Rh5Ni4 (I4/mmm) was studied in PBEsol, where its volume equals 12.3 Å3/atom.
DyNiSb2 (P4/nmm) was studied in PBEsol, where its volume equals 21.4 Å3/atom.
CaPd2SiP (I4mm) was studied in r2SCAN, where its volume equals 17.0 Å3/atom.
Within r2SCAN, Ca2NF (Fd-3m) is found to have a volume of 15.3 Å3/atom.
Y3Pt2Si3 (Cmcm) was studied in r2SCAN, where its volume equals 19.6 Å3/atom.
Zr2N (P-3m1) was studied in PET-OMat-S (machine-learned potential), where its volume equals 16.4 Å3/atom.
Within HSE06, Y3Pd2Mg (P4/mmm) is found to have a volume of 23.7 Å3/atom.
Within HSE06, ordered Sc2Te0.75Se0.25 (Amm2) is found to have a volume of 21.7 Å3/atom.